Calculated properties

| Compound | Space group | Functional | Gravimetric heat capacity at constant volume (298 K) [J/g·K] |
|---|---|---|---|
| trigonal P2 Pd3 S2 Se6 | P-3m1 | r²SCAN+rVV10 | 0.318 |
| rhombohedral F6 Pd1 Sn1 | R-3 | r²SCAN | 0.495 |